First-principles data

SrMg6Ni6 (Immm) by r²SCAN -> colour CIELAB (L*) 78, colour CIELAB (a*) 8, colour CIELAB (b*) 4, colour CIELAB (C*) 8
Zn4YSr3 (No. 123) by r²SCAN -> field gradient Vzz (Y) 6.76 ×10²¹ V/m², field gradient's asymmetry (Y) 0.00